First-principles data

Q: What does GGA-PBEsol give for Be1 Mg1 Te3 Zn1 in P3m1?
A: The electron effective mass is 0.14 electron masses.

Task: estimate the GGA-PBEsol result for a (010) slab of Ge1 Hf2 Ni1 Si1 in C2/m (3.9 Å thin film).
Answer: surface energy 2.3 J/m²

Q: What does r²SCAN+D3(BJ) give for ordered In0.2Al0.8P0.2Sb0.8 in I-4?
A: The electron effective mass is 0.30 electron masses.

Q: What does GGA-PBEsol give for a (001) slab of ordered PbS0.5Se0.5 in I41/amd (9.0 Å thin film)?
A: The surface energy is 0.3 J/m².

Q: What does LDA give for ordered Hf0.5Ti0.5Te1.25S0.25Se0.5 in P1 (remark: doubtful: it includes the strain energy of another functional's geometry)?
A: The formation energy is -1.0 eV per atom.

Q: What does r²SCAN+rVV10 give for a Cl dopant on an O site (site 2 of 4) in ordered Sr0.5Ca0.5RuO3 in Amm2 (substitution level 1/18)?
A: The density of states within about 0.4 eV of the Fermi level is 0.629 states/eV per atom.

Q: What does GGA-PBEsol give for Cs3Na3As2 in R-3m?
A: The volume is 39 Å³ per atom.

Q: What does GGA-PBEsol give for a Sn dopant on an In site in Ag1 Cl6 In1 Li2 in R3 (substitution level 1/4)?
A: The net spin moment of the cell is 1 μB and the largest spin moment on one atom is 0.245 μB.

Task: estimate the r²SCAN+D3(BJ)-ATM result for a sheet of NaH3O2 in Pbca (1 layer).
Answer: cleavage energy 0.4 J/m²

Task: estimate the GGA-PBEsol result for C1 Mo2 N3 Nb2 in P3m1.
Answer: density of states within about 0.4 eV of the Fermi level 0.413 states/eV per atom

Task: estimate the r²SCAN result for a (100) slab of Mg2 O3 Sr1 in Immm (10.0 Å thin film).
Answer: electron affinity 1.8 eV

Task: estimate the LDA result for Cu substituting for Ge (next to 1 S and 2 Se) in Ge7S3SeTe3 in P1 (1 in 14) (remark: doubtful: it includes the strain energy of another functional's geometry).
Answer: substitution energy 0.4 eV

Task: estimate the GGA-PBEsol result for P substituting for Se in CuTeSe in P213 (25% P).
Answer: density of states within about 0.4 eV of the Fermi level 0.617 states/eV per atom

Task: estimate the r²SCAN+D4 result for a 2D sheet of zinc indium sulfide in R3m (1L) (remark: doubtful).
Answer: ionization energy 4.1 eV

Task: estimate the LDA result for a (10-10) slab of Au3 Cu2 Zn3 in P-62m (18.1 Å thin film) (remark: doubtful: the k-mesh, or the interpolation on it, may be too coarse).
Answer: work function 4.5 eV

Q: What does GGA-PBEsol give for V3WRu2 in Cmmm?
A: The lowest optical phonon at the zone centre (negative if imaginary) is 134.1 cm⁻¹.

Q: What does r²SCAN+rVV10 give for a (10-10) slab of Ni2 Rh1 Sc3 Sn3 in P-62m (18.8 Å thin film)?
A: The density of states within about 0.2 eV of the Fermi level is 0.476 states/eV per atom.

Task: estimate the HSE06 result for an Ag dopant on a Hg site (next to 2 Se and 2 Te) in Cd1 Hg2 Se1 Te2 in C2 (substitution level 1/10) (remark: doubtful).
Answer: net spin moment of the cell 0.250 μB and largest spin moment on one atom 0.029 μB

Task: estimate the SCAN+rVV10 result for a (001) slab of Ca1 Mg4 Pd2 in P42/mnm (11.0 Å thin film) (remark: doubtful: it includes the strain energy of another functional's geometry).
Answer: surface energy 1.1 J/m²

Q: What does r²SCAN+rVV10 give for Cu4 Ni1 in I4/m?
A: The density of states within about 0.4 eV of the Fermi level is 0.467 states/eV per atom.

Task: estimate the optB88-vdW result for Cu3Au-type VIr3.
Answer: density of states within about 0.4 eV of the Fermi level 0.671 states/eV per atom

Task: estimate the LDA result for I substituting for S (site 3 of 7) in TaW3S7Te in P1 (1 in 14).
Answer: density of states within about 0.4 eV of the Fermi level 0.189 states/eV per atom

Q: What does GGA-PBEsol give for a (001) slab of As1 Ti2 in Pnma (12.2 Å thin film)?
A: The density of states within about 0.2 eV of the Fermi level is 1.001 states/eV per atom.

Q: What does vdW-DF2 give for the (110) surface of LaCoPdSb2 in P4/nmm (4.5 Å film)?
A: The work function is 3.7 eV.

Task: estimate the r²SCAN result for a Hg dopant on a Cd site in half-Heusler NaCdAs (dopant: Hg, 25%).
Answer: lattice constant a 6.557 Å, mean distance from the doped site to its 4 nearest neighbours 2.858 Å and change in volume per atom 0.293 %

Q: What does LDA give for a neutral Ga-on-Y antisite (14-fold site) in Y4Ag2InGa in R-3m (32-atom cell)?
A: The density of states within about 0.4 eV of the Fermi level is 0.735 states/eV per atom.

Q: What does LDA give for a (100) slab of potassium trisulfide in Cmc21 (3.6 Å thin film)?
A: The electron affinity is 2.9 eV.

Q: What does r²SCAN give for Zr2MoGe2 in P4/mbm?
A: The density of states within about 0.4 eV of the Fermi level is 0.348 states/eV per atom, the elastic constant C13 is 99.41 GPa, the elastic constant C33 is 248.3 GPa, the elastic constant C44 is 121.5 GPa, the shear modulus (Hill average) is 73.39 GPa and the Young's modulus (Hill average) is 191.3 GPa.

Task: estimate the r²SCAN result for Cu5 Ni1 Pt2 in Pmmm.
Answer: lattice constant a 3.657 Å, lattice constant b 3.694 Å and lattice constant c 7.319 Å

Task: estimate the PET-OMat-S (machine-learned potential) result for Rb substituting for Ba in tetragonal BaTiO3 in P4mm (1 in 8).
Answer: substitution energy 3.8 eV

Q: What does DD-r²SCANH give for a neutral O vacancy (next to 1 Sb) in O6 Sb2 U1 in C2/m (36 atoms/cell)?
A: The computed gap between filled and empty levels is 1.631 eV.

Task: estimate the WC result for a (001) slab of Ca1 F6 Sn1 in Fm-3m (4.2 Å thin film).
Answer: electron affinity 3.2 eV